crystal; symmetry; case; functional; remark; result
monoclinic O2Zr; P21/c; (Ta_Zr–Y_Zr) defect complex, charge -1, spin 1/2, about C1 symmetry, nucleus: Zr with 7 O at 2.01 to 2.31 Å, 3.93 Å from the atom with the most spin; r2SCAN on HSE06 geometries; not checked against measurements; C_Q(⁹¹Zr) -28.3 MHz
amorphous Ga-Zn oxide (Ga:Zn = 2:1); -; "O atom (bonded to 2 Ga and 1 Zn; 3.92 Å from the defect) at an O vacancy (charge +2; the missing O was bonded to 2 Ga and 2 Zn; nearest metals Ga at 2.2 Å, Zn at 2.4 Å, Ga at 2.4 Å, Zn at 2.7 Å and Zn at 2.8 Å)"; r²SCAN; "not checked against measurements; a learned potential made the glass; without the cell's charged background, about 0.2 eV higher per unit of positive charge; with the core hole its sign may differ"; "initial-state O 1s core-level shift (CLS) from the mean O binding energy in the defect-free film -0.37 eV; initial-state chemical shift of the O 1s XPS binding energy from the same atom's defect-free value 0.04 eV"
originally bare monoclinic HfO2(-111) on which O has been replaced by 2 F at 3.1 per nm²; -; recoil ejection of Hf from the surface, kick along the outward normal to the Hf atom, which has 4 Hf-O and 3 Hf-F bonds to the surface and lies 1.78 Å below the highest atom, 1.31 nm² cell at 0 K, one trajectory after a recoil of 23.71 eV, the departing fragment being the kicked atoms with any ligands that hung on them, less any that have broken away; r2SCAN molecular dynamics; -; "kinetic energy of the departing fragment along the surface normal at t = 10.21 fs 21.78 eV; kinetic energy of the departing fragment along the surface normal at t = 21.79 fs 17.82 eV; kinetic energy of the departing fragment along the surface normal at t = 34.71 fs 13.87 eV; kinetic energy of the departing fragment along the surface normal at t = 46.87 fs 10.54 eV; kinetic energy of the departing fragment along the surface normal at t = 63.83 fs 6.64 eV; kinetic energy of the departing fragment along the surface normal at t = 85.08 fs 3.47 eV"
Al4AsSb3; P-43m; Cr_i defect, ordered phase of the alloy; r2SCAN+rVV10 with HSE06 band edges; "a lower state may be missing; spin-orbit coupling matters here, and is left out; less sure for a partly filled d or f shell; a charge may not be stable"; "(2+/+) level relative to the valence band maximum 0.24 eV; (2+/+) level's depth below the conduction band minimum 1.19 eV"
2H-MoTe2; P63/mmc; N_i defect; HSE; "not converged with the cell's size; a lower state may be missing; this method missed its lab check"; "(0/-) level relative to the valence band maximum 0.86 eV; (0/-) level's depth below the conduction band minimum 0.35 eV"
α-Al2O3; R-3c; (Mg_Al–N_O) defect complex, ground-state configuration in each charge state; HSE; "the supercell may bias an open shell's anisotropy; not checked against measurements"; "rate of change of the formation energy with equibiaxial tensile strain in (001), charge +1, Fermi level at the top of the valence band -183 meV/%; strain sensitivity of the defect formation energy under [100] uniaxial tensile stress, signed minimum over orientations (q = +1, Fermi level at VBM) -97 meV/%; maximum strain derivative of the defect formation energy over orientations, uniaxial tension along [100], charge state +1, Fermi level at the VBM -42 meV/%"
baddeleyite-type (P21/c) ZrO2 with 1.56% of O sites left empty and no charge compensation of the vacancies; -; sharing the in-plane lattice of the polar phase's (001) film at -2% biaxial strain, in the orientation where its own energy is lowest, Zr32O63 computational cell; DFT-LDA; not checked against measurements; theoretical energy gap (counting any defect levels) 1.1 eV
amorphous gallium zinc oxide with an atomic Ga:Zn ratio of 1:1; -; "O atom (bonded to 3 Ga; 3.76 Å from the defect) at an O vacancy holding one H (charge +1; as H on metal; the missing O was bonded to 1 Ga and 2 Zn; nearest metals Zn at 2.0 Å, Ga at 2.1 Å, Zn at 2.3 Å, Ga at 2.9 Å and Ga at 3.2 Å)"; LAK on r2SCAN geometries; "such values missed their lab check; a learned potential made the glass; the sign means little, as η is near 1"; C_Q(¹⁷O) -3.95 MHz
freestanding (111)-oriented monoclinic Hf0.5Zr0.5O2 (P21/c) thin film with a thickness of 6 cation layers; -; Hf/Zr alternating planes, bare surfaces, 2 Gd_Hf and 1 V_O per 49 Å² cell, dopants in the central layers; r2SCAN on r2SCAN+rVV10 geometries; not checked against measurements; "dopant solution energy (bixbyite Gd2O3 consumed, monoclinic HfO2 formed) 0.671 eV per Gd; absolute change in vacuum-level offset upon doping 0.25 eV"
amorphous In-Ga-Zn-O (In:Ga:Zn = 3:1:1); -; In atom (bonded to 6 O at 2.09 to 2.26 Å), defect-free, melt-quenched sample 7; HSE06 on r2SCAN geometries; "such values missed their lab check, which had only other elements; a learned potential made the glass"; ¹¹⁵In NQCC (C_Q) -146 MHz
diamond cubic Si; Fd-3m; (Ga_Si–Mn_i) defect complex, spin magnetic moments of 5 and 4 μB in charge states +1 and 0, respectively; HISS; such values missed their lab check; "emission FWHM at 0 K for electron capture in charge state +1 0.10 eV; photoluminescence linewidth at 0 K for recombination of a valence-band hole with the defect in charge state 0 0.12 eV"
melt-quenched amorphous InGaZnO4 (quench rate 3 K/ps); -; "O atom (neighbours Ga at 1.87 Å (which has 4 O), Zn at 2.09 Å (4 O), In at 2.15 Å (5 O), In at 2.27 Å (6 O); 2.25 Å from the defect) at an O vacancy (charge +2; the missing O was bonded to 2 In, 1 Ga and 1 Zn; nearest metals In at 2.0 Å, Zn at 2.1 Å, Ga at 2.3 Å, In at 2.8 Å and In at 2.8 Å), 1 eV line broadening, absolute energy scale set by the measured peak of ZnO"; r2SCAN with a full core hole; "not checked against measurements; a learned potential made the glass; includes a lasting rearrangement of the glass"; "O K-edge XAS peak cross-section (1st of 2 peaks) 1.02 Mb; O K-edge absorption cross section at the 2nd of 2 peaks 0.93 Mb"
Ni; Fm-3m; free-standing (100) slab, 0.69 nm thick,, 4-layer slab at 300 K, current in the [011] direction; RPBE on rescaled PBEsol geometries; not checked against measurements; "width-normalized ballistic conductance 14.6 G₀/nm; Sharvin conductance per unit area 1.59 ×10¹⁵ S/m²; ballistic conductance per unit area normalised by its bulk value 0.912; conductivity relative to bulk at the same constant relaxation time 0.863; majority-spin ballistic conductance fraction G_maj/(G_maj + G_min) 32 %"
the reaction HCHO* → CH2* + O* on Ru(0001) precovered with 5.9 Cl per nm²; -; 1.02 nm² cell; RPBE//rev-vdW-DF2; any barrier to entering the layer is left out; E_TS relative to the gas-phase reactant 1.09 eV
(2×2) phase of fcc-site O on Ir(111) at 1/4 ML coverage; -; "C atom (in CO; bonded to O, and to Ir of the surface) of reacted Cr(CO)6 (split into C4CrO4 (on Ir), CO2 (with O from the slab, with no bond to the surface) and CO (on Ir)), coverage = 0.98/nm2"; r2SCAN on r2SCAN+rVV10 geometries; other products may be lower; "ground-state Bader charge of C 0.99 e; Bader charge of C with the core hole (hole charge included) 0.29 e; ΔN_Bader of the adsorbate (core-hole state minus ground state, overestimates charge transfer) 1.11"
wurtzite GaN with Ca on 16.7% of the cation sites and Zr on 16.7% of the cation sites; -; (0001) film at -2% biaxial strain, one quasi-random Ga32Ca8Zr8N48 cell, uniform polarization reversal through the layered hexagonal structure; HSE06 on r2SCAN+rVV10 geometries; not checked against measurements; energy barrier to polarisation reversal, ΔE_b 405.0 meV per formula unit
NiSi; Pnma; one O atom captured by the Ni monovacancy, O adjacent to 3 Si; RPBE on rescaled r2SCAN geometries; not checked against measurements; "E_b of interstitial O to the vacancy (no ZPE, E_b > 0 for attraction) 2.00 eV; zero-point-corrected vacancy binding energy E_bind of interstitial O (ZPE from r2SCAN, positive when binding is favorable) 2.00 eV"
aqueous complexation of [Zr(OH)2(H2O)6]²⁺ by C2H6O2 yielding [Zr(C2H5O2)(OH)(H2O)5]²⁺ + 2 H2O; -; ligand, in any protonation state: ethylene glycol; ωB97M-V/SMD//B3LYP-D4 with no outer waters; not checked against measurements, and ωB97M-V/SMD's mean absolute error on binding constants is 9.3 log units; "logarithm of the equilibrium constant (log_10 K) at 25 °C 1.3; Δ_rG° at 25 °C -7.4 kJ/mol"
vapor-phase ligand metathesis of TiBr4 with GeH4 giving TiHBr3 and GeH3Br; -; -; ωB97M-V//ωB97X-D3(BJ); not checked against measurements; "ΔH_rxn at 298 K 88.1 kJ/mol; ΔG of reaction at 100 °C and 1 bar 74.4 kJ/mol; ΔG of reaction at 200 °C and 1 bar 70.2 kJ/mol; ΔG of reaction at 300 °C and 1 bar 65.8 kJ/mol; ΔG of reaction at 400 °C and 1 bar 61.3 kJ/mol"
[Ce(H2O)8]³⁺ + NCS⁻ ⇌ [Ce(NCS)(H2O)7]²⁺ + H2O in water; -; ligand, in any protonation state: thiocyanate; r2SCAN-D4/SMD//B3LYP-D4 with 12 explicit outer waters; "the same calculation in ωB97M-V/SMD missed its lab check; the method's mean absolute error on like measurements is 2.9 log units; Ce's f orbital was held fixed, which can move it by several kJ/mol"; log K for binding at 25 °C 1.5
reaction C6H6* → cyclo[CCHCHCHCHCH]* + H* on Si-terminated tetragonal WSi2(112) precovered with 14.5 Si per nm²; -; slab cell with a surface area of 1.24 nm²; harmonic transition-state theory on optB88-vdW//rev-vdW-DF2; "the same calculation in rev-vdW-DF2 missed its lab check on clean surfaces' barriers; the search may have missed a lower arrangement of the layer"; log10 of the reaction probability per incident gas molecule at 300 °C -3.7
Hf–O bond cleavage of the Hf(OH)3–OTi(OH)3 cluster (a doped/mixed HfO2 model) by HF2⁻ in water; -; 3 additional explicit water molecules, 1 M etchant, alternative to the lowest pathway found, incoming group binds to the metal first; ωB97M-V/C-PCM//B3LYP-D4; "this method missed its lab check; the metal has fewer neighbors than in many solids, so may react far more easily than its film; the metal may hold too few waters; ωB97M-V's barriers on metals are below measured ones; forms with a further bridge, which can be much lower, were left out"; Δ‡G at 25 °C (greatest increase from the reactants or any preceding local minimum) 93.6 kJ/mol
H atom in an interstitial position near the boundary between orthorhombic Hf0.5Zr0.5O2(100) and amorphous SiO2; -; 6.2 Å into the orthorhombic Hf0.5Zr0.5O2 from interface 2, bonded to 1 O at charge +1, bonded to 1 Hf + 1 Zr at charge -1, Fermi level at the VBM of orthorhombic Hf0.5Zr0.5O2, against H2 molecules; HSE; "one site in one model; not checked against measurements"; formation energy for a defect charge of -1 5.02 eV
amorphous indium zinc oxide with an atomic In:Zn ratio of 1:5; -; "In atom (neighbours O at 2.11, 2.12, 2.12, 2.22 and 2.25 Å; nearest metal Zn at 3.07 Å; 3.85 Å from the defect) at an O vacancy holding one H (charge 0; as H on metal; the missing O was bonded to 1 In and 3 Zn; nearest metals Zn at 1.7 Å, Zn at 2.0 Å, Zn at 2.2 Å, In at 2.7 Å and Zn at 3.2 Å)"; r²SCAN; "not checked against measurements; a learned potential made the glass; this method's Ga and In couplings were 30 to 70% too small in two measured radicals; the isotropic part lacks core polarization"; "isotropic ¹¹⁵In HFCC 60.1 MHz; weakest principal hyperfine coupling to the indium-115 nucleus 56.5 MHz; ¹¹⁵In A-tensor principal value (middle by absolute value) 56.7 MHz; largest-magnitude principal value of the ¹¹⁵In hyperfine tensor 67.1 MHz"